crystal & symmetry & functional & result \\
\hline
Pd2RhSc4 & R-3m & DFT (r2SCAN) & elastic constant (C11) 159 GPa; elastic constant (C12) 72.5 GPa; elastic constant (C13) 78.2 GPa; elastic constant (C33) 136 GPa; elastic constant (C44) 54.8 GPa; elastic constant (C14) 16.2 GPa \\
Er2O14S2Te2Zn & P-1 & DFT (r2SCAN) & elastic constant (C45) 4.3 GPa; elastic constant (C46) -3.0 GPa; elastic constant (C56) 7.3 GPa \\
O8SnZr3 & P-43m & DFT (r2SCAN) & elastic constant (C11) 349 GPa; elastic constant (C12) 162 GPa; elastic constant (C44) 26.2 GPa \\
Cu2IrZr & I4/mmm & DFT (r2SCAN) & elastic constant (C11) 274 GPa; elastic constant (C12) 175 GPa; elastic constant (C13) 145 GPa; elastic constant (C33) 218 GPa; elastic constant (C44) 98.8 GPa; elastic constant (C66) 34.1 GPa \\